Computed values

With DFT-LDA, we obtain for a (10-10) slab of β-sodium azide (6.3 Å thick layer) an EA of 3.1 eV.
With rVV10, we obtain for a (0 1 0) slab of YNbIr$_{2}$Sb$_{2}$ (space group Pmn2$_{1}$, No. 31) (9.0 Å thick layer) an EA of 3.7 eV.